Within r2SCAN, orthorhombic B2CoNi2Y (space group Cmmm) is found to have a net moment of 0.0 μB per atom.
Within r²SCAN+rVV10, monoclinic Cl12HgY4 (space group C2/m) is found to have a net moment of 0.0 μB per atom.
orthorhombic ORb2Te (space group Cmc2_1) was studied in r2SCAN, where its net moment equals 0.0 μB per atom.
Within r2SCAN, triclinic Ca3MgN4Ti (space group P-1) is found to have a net moment of 0.0 μB per atom.